crystal, space group, case, method, result
Li1 P1 Sr1, P4/nmm, "gap: G0W0, wavelength: 589, thickness: 100", "an independent-particle absorption spectrum (r²SCAN+rVV10, shifted to G0W0's gap)", calculated height of the onset of absorption above the band gap 0.00 eV; refractive index at 589 nm 2.88; birefringence at 589 nm 0.099
Ge3 I1 Sb1 Te4, P3m1, "gap: own, wavelength: 589, thickness: 500", r²SCAN+rVV10, calculated height of the onset of absorption above the band gap 0.03 eV; calculated Kane energy of the transition across the least direct gap 0.42 eV; spread of the onset of absorption between polarisations 0.05 eV; absorption coefficient at 589 nm 62.87 per μm; limiting solar efficiency of a film 500 nm thick 2.3 %; refractive index at 589 nm 4.63
Cu3 Se2 Ta1 Te2, Cmm2, "gap: HSE06, wavelength: 589, thickness: 500", "an independent-particle absorption spectrum (r²SCAN, shifted to HSE06's gap)", calculated height of the onset of absorption above the band gap 0.73 eV; spread of the onset of absorption between polarisations 0.14 eV; absorption coefficient at 589 nm 0.00 per μm; limiting solar efficiency of a film 500 nm thick 7.8 %
Ge1 Li2 Mg1 S4, P-42m, "gap: own, wavelength: 589, thickness: 500", r²SCAN, calculated height of the onset of absorption above the band gap 0.62 eV; calculated Kane energy of the transition across the least direct gap 0.00 eV; spread of the onset of absorption between polarisations 0.16 eV; absorption coefficient at 589 nm 0.00 per μm; limiting solar efficiency of a film 500 nm thick 0.0 %; refractive index at 589 nm 1.95
boron sulfide (B2S3), P63/mcm, "gap: HSE06, wavelength: 589, thickness: 500", "an independent-particle absorption spectrum (r²SCAN, shifted to HSE06's gap)", calculated height of the onset of absorption above the band gap 0.33 eV; refractive index at 589 nm 2.57; birefringence at 589 nm 1.073
Ca1 Cs1 O4 Ta1, R-3, "gap: HSE06, wavelength: 589, thickness: 500", "an independent-particle absorption spectrum (r²SCAN, shifted to HSE06's gap)", calculated height of the onset of absorption above the band gap 0.38 eV; spread of the onset of absorption between polarisations 0.25 eV; absorption coefficient at 589 nm 0.00 per μm; limiting solar efficiency of a film 500 nm thick 0.0 %; refractive index at 589 nm 1.72; birefringence at 589 nm 0.030
cubic potassium hexachlorotellurate, -, "gap: HSE06, wavelength: 589, thickness: 500", "an independent-particle absorption spectrum (r²SCAN+rVV10, shifted to HSE06's gap)", calculated height of the onset of absorption above the band gap 0.31 eV; spread of the onset of absorption between polarisations 0.00 eV; absorption coefficient at 589 nm 0.00 per μm; limiting solar efficiency of a film 500 nm thick 1.4 %; Abbe number 11.1
KSr3SnSb, Pmc21, "gap: G0W0, wavelength: 1064, thickness: 500", "an independent-particle absorption spectrum (r²SCAN+rVV10, shifted to G0W0's gap)", calculated height of the onset of absorption above the band gap 0.08 eV; refractive index at 1064 nm 3.69; birefringence at 1064 nm 0.430
ordered Zr0.5Ti0.5O2, I-4m2, -, "an independent-particle absorption spectrum (r²SCAN, shifted to G0W0's gap)", calculated height of the onset of absorption above the band gap 0.37 eV
C1 Cd1 Cl1 Lu1, P-3m1, "gap: own, wavelength: 589, thickness: 500", r²SCAN+rVV10, calculated height of the onset of absorption above the band gap 0.15 eV; calculated Kane energy of the transition across the least direct gap 0.23 eV; spread of the onset of absorption between polarisations 0.23 eV; absorption coefficient at 589 nm 4.81 per μm; limiting solar efficiency of a film 500 nm thick 25.1 %; refractive index at 589 nm 3.28
Br2 Cl1 Ga1 O6, P1, "gap: HSE06, wavelength: 589, thickness: 500", "an independent-particle absorption spectrum (r²SCAN, shifted to HSE06's gap)", calculated height of the onset of absorption above the band gap 0.48 eV; spread of the onset of absorption between polarisations 0.11 eV; absorption coefficient at 589 nm 0.00 per μm; limiting solar efficiency of a film 500 nm thick 0.1 %; refractive index at 589 nm 1.79; birefringence at 589 nm 0.433
Cs1 Hg1 Sc1 Se3, Cmcm, "gap: own, wavelength: 2000, thickness: 500", r²SCAN+rVV10, calculated height of the onset of absorption above the band gap 0.12 eV; calculated Kane energy of the transition across the least direct gap 0.33 eV; spread of the onset of absorption between polarisations 0.40 eV; absorption coefficient at 2000 nm 0.00 per μm; limiting solar efficiency of a film 500 nm thick 24.1 %; refractive index at 2000 nm 2.70
Ca1 Nb2 Se6 W1, P-62m, "gap: own, wavelength: 589, thickness: 500", r²SCAN, calculated height of the onset of absorption above the band gap 0.18 eV; calculated Kane energy of the transition across the least direct gap 0.00 eV; spread of the onset of absorption between polarisations 0.71 eV; absorption coefficient at 589 nm 30.02 per μm; limiting solar efficiency of a film 500 nm thick 27.4 %; refractive index at 589 nm 4.20
Ge2P2Se6, Pc, "gap: HSE06, wavelength: 589, thickness: 500", "an independent-particle absorption spectrum (r²SCAN+rVV10, shifted to HSE06's gap)", calculated height of the onset of absorption above the band gap 0.18 eV; refractive index at 589 nm 3.31; birefringence at 589 nm 0.240
AsSeI, P3m1, "gap: own, wavelength: 589, thickness: 500", r²SCAN, calculated height of the onset of absorption above the band gap 0.04 eV; calculated Kane energy of the transition across the least direct gap 2.14 eV; spread of the onset of absorption between polarisations 0.00 eV; absorption coefficient at 589 nm 33.58 per μm; limiting solar efficiency of a film 500 nm thick 30.9 %; refractive index at 589 nm 4.81
Ag1 F5 Mg1, C2/c, "gap: G0W0, wavelength: 589, thickness: 500", "an independent-particle absorption spectrum (r²SCAN, shifted to G0W0's gap)", calculated height of the onset of absorption above the band gap 0.08 eV; refractive index at 589 nm 1.66; birefringence at 589 nm 0.354